Compound, Space group, Theory, Result
Au5 Pd1 V2, I4/mmm, r²SCAN, mass density 14.83 g/cm3; mean NN distance 2.843 Å; unit-cell edge length a 5.854 Å; c-axis length 7.795 Å; average distance d_avg from Pd to the 12 nearest atoms 2.871 Å; average distance d_avg from Au to the 12 nearest atoms 2.871 Å
ZrIrAlGa, Cmc21, r²SCAN, mass density 9.406 g/cm3; mean NN distance 2.586 Å; unit-cell edge length a 4.188 Å; b 9.734 Å; c-axis length 6.586 Å; average distance d_avg from Ga to the 12 nearest atoms 2.893 Å